Q: What does ωB97M-V//r²SCAN+rVV10 give for the reaction PhCOOH → C7H5O2* + H* (by O-H scission, opening one of the surface's Si-O bonds; PhCOOH = benzoic acid) on amorphous SiO₂ with 4.1×10¹⁴ OH/cm² (supercell area of 1.45 nm²) (remark: r2SCAN+rVV10 missed its lab check on barriers; one patch of a glass that a learned potential made; the slab has a lower form)?
A: The surface reaction barrier starting from the adsorbed state is 1.27 eV and the energy of the transition state with respect to the separated reactants is -0.15 eV.

Q: What does optB88-vdW//rev-vdW-DF2 give for the reaction CH3NC* → CH2NC* + H* on Al/Ir-terminated IrAl(110) (remark: not checked against measurements)?
A: The reaction energy for separately adsorbed reactants and products is 0.37 eV.